We ran HSE06 at r2SCAN's lattice on a complex of C replacing Si and P replacing Si in β-Si₃N₄ (charge -3, C1 symmetry, local vibrational mode: the 2nd highest of 5 found about its light atoms, in a phonon gap) (remark: its lab check passed, but had no case like this; the defect has a further local mode, which wasn't calculated; further local modes may be missing) and found that its harmonic wavenumber is 821 cm-1.
When a loss peak (mostly the symmetric C-H stretch of CH3 bonded to N) in the infrared difference spectrum (after less before, reacting groups only, field normal to the surface, 20 cm-1 line width) of the step O-Hf(C5H5)(NMe2)2* → O-HfH(C5H5)(NMe2)* + MeN=CH2 (earlier: HfCp(NMe2)3 binds at O-H and loses NMe2 as HNMe2) on α-cristobalite SiO2(101) with 4.9 single silanols per nm² (1.6 nm² cell) is calculated with r2SCAN+rVV10 (remark: such values missed their lab check in r2SCAN+rVV10; the product may have lower forms), the harmonic wavenumber is 2946 cm-1.
We ran PBEsol on the band of the bend of OH bonded to two Al (the 3rd highest in wavenumber of 3 such; 2 modes per cell) at the reacting site before the step O-H* + O-HfCl3* → (O)2HfCl2* + HCl (earlier: HfCl4 binds at O-H and loses Cl as HCl) on hydroxyl-covered (0001) face of alpha-Al₂O₃ with 15.3 bridged OH groups/nm² (cell area 1.4 nm²) (remark: such values missed their lab check in r2SCAN+rVV10; less sure, as it couples to atoms that were held) and found that its harmonic band position averaged over modes with intensities as weights is 757 cm-1.
When the band of the O-H stretch of OH bonded to Hf (one mode per cell) at the reacting site before the step O-H* + MoO2Cl2 → O-MoO2Cl* + HCl on OH-covered monoclinic HfO₂(1̄11) (2.3 terminal OH nm⁻², 2.3 bridging OH nm⁻²) (cell area 1.3 nm²) is calculated with PBEsol (remark: such values missed their lab check in r2SCAN+rVV10), the harmonic wavenumber is 3704 cm-1.
When the band of the rock of CH3 bonded to N (mixed with the antisymmetric N-C stretch of CH3 bonded to N; the 3rd highest in wavenumber of 3 such; one mode per cell) at the reacting site after the step Ge-H* + SiMe3(NMe2) → Ge-NMe2* + SiHMe3 on Ge(100)-(2×1), with one H on each dimer atom (1.3 nm² cell) is calculated with PBEsol (remark: the product may have lower forms), the harmonic wavenumber is 1029 cm-1.
When the band of the bend of OH bonded to two La (mixed with the bend of OH bonded to three La; the lower in wavenumber of 2 such; one mode per cell) on hydroxylated hexagonal La₂O₃(0001) at a coverage of 10.0 OH per nm² (cell area 1.2 nm²) is calculated with rev-vdW-DF2 (remark: such values missed their lab check in r2SCAN+rVV10; one of several forms of this termination), the harmonic wavenumber is 456 cm-1.
When gaseous BeI2⁻ (doublet, anion of: beryllium diiodide) is calculated with ωB97X-D3(BJ), the ω_harm (mode 1 of 3, numbered by increasing wavenumber) is 80 cm-1, the ω_harm (mode 2 of 3, numbered by increasing wavenumber) is 385 cm-1 and the ω_harm (mode 3 of 3, numbered by increasing wavenumber) is 535 cm-1.
We ran r2SCAN+rVV10 on a gain peak (mostly the Si-H stretch of SiH bonded to three C) in the infrared difference spectrum (after less before, reacting groups only, field normal to the surface, 20 cm-1 line width) of the step Si-H* + MoO2Cl2 → Si-MoO2Cl* + HCl on 4H-SiC(0001) with one Si–H bond at every outermost Si atom (cell area 1.0 nm²) (remark: the product may have lower forms) and found that its harmonic wavenumber is 2222 cm-1.
When a complex of Be replacing Ga and O replacing N in wurtzite GaN (charge 0, C3v symmetry, local vibrational mode: the 2nd highest of 4, 2-fold degenerate, in a phonon gap) is calculated with HSE06 at r2SCAN's lattice (remark: its lab check passed, but had no case like this), the harmonic wavenumber is 503 cm-1.
When a complex of Al on a lattice site and H in an interstitial position in diamond cubic Si (charge 0, Cs symmetry, local vibrational mode: the highest of 2, mainly a stretch of Si-H) is calculated with r2SCAN (remark: rough, as the stretch pulls hard on its neighbours), the harmonic wavenumber is 2242 cm-1, the harmonic vibrational frequency (64-site supercell, single k-point) is 2178 cm-1 and the wavenumber ν̃ in the harmonic approximation for ²H on the defect's H site is 1601 cm-1.
When a complex of C replacing O and Ge replacing In in c-In₂O₃ (charge +3, C1 symmetry, local vibrational mode: the highest of 4, mainly a stretch of O-C) is calculated with r2SCAN (remark: its lab check passed, but had no case like this), the harmonic wavenumber is 1390 cm-1, the harmonic vibrational wavenumber after ¹²C → ¹³C isotopic substitution of the defect's C is 1354 cm-1 and the ω_harm (¹⁶O→¹⁸O, one O at 1.28 Å from defect C) is 1366 cm-1.
When a complex of Ga replacing Si and H in an interstitial position in zinc-blende SiGe (an ordered alloy, charge 0, Cs symmetry, local vibrational mode: the 3rd highest of 4 found about its light atoms, mostly of atoms other than the defect's H, in a phonon gap) is calculated with PBEsol at r2SCAN's lattice (remark: its lab check passed, but had no case like this), the harmonic vibrational frequency (64-site supercell, single k-point) is 292 cm-1.
When O on S's site next to interstitial H in 2H-MoS2 [P63/mmc] (2H polytype, at the measured lattice, charge +1, C3v symmetry, local vibrational mode: the highest of 3, mainly a stretch of O-H) is calculated with PBEsol, the harmonic wavenumber is 3460 cm-1.
When the band of the antisymmetric C-H stretch of CH3 bonded to N (the lower in wavenumber of 2 such; 4 modes per cell) at the reacting site after the step Hf(NMe2)4 → Hf(NMe2)3* + NMe2* on clean Ru(0001) (cell area 1.0 nm²) is calculated with PBEsol (remark: such values missed their lab check in r2SCAN+rVV10; the product may have lower forms), the harmonic band position averaged over modes with intensities as weights is 2875 cm-1.
We ran PBEsol on the band of the antisymmetric N-H stretch of weakly hydrogen-bonded NH2 bonded to Al and Hf (one mode per cell) at the reacting site after the step N-H* + Hf(NEtMe)4 → N-Hf(NEtMe)3* + HNEtMe on AlN(101̄0) passivated with one NH₂ group on every outermost Al and one H atom on every outermost N (cell area 0.9 nm²) (remark: the product may have lower forms) and found that its harmonic wavenumber is 3336 cm-1.
We ran PBEsol on the band of the symmetric C-H stretch of CH3 bonded to Si (3 modes per cell) at the reacting site after the step O-H* + SiMe3(NMe2) → O-SiMe3* + HNMe2 on OH-terminated monoclinic ZrO₂(1̄11) (4.5 bridging OH nm⁻²) (cell area 1.3 nm²) (remark: such values missed their lab check in r2SCAN+rVV10; the product may have lower forms) and found that its harmonic band position averaged over modes with intensities as weights is 2938 cm-1.